Calculated properties

Formula & Space group & System & Theory & Theoretical band gap [eV] \\
\hline
C14 Mg2Y & P63/mmc & (10-10) surface, 15.6 Å film & r2SCAN & 0.00 \\
lithium silver bromide Li2AgBr3 & C2/m, monoclinic & (010) facet, t_film = 18.0 Å & PBE+D3 & 2.32 \\